DFT results

BaCuSF [P4/nmm], S on F's site / r2SCAN with HSE06 band edges (remark: further charges may be stable) / number of unpaired electrons (q = 0): 1 / number of unpaired electrons (q = -1): 0.00
BiZn2VO6 [P-1], interstitial H / r2SCAN with HSE06 band edges / number of unpaired electrons (q = +1): 0.00 / number of unpaired electrons (q = 0): 1 / number of unpaired electrons (q = -1): 0.00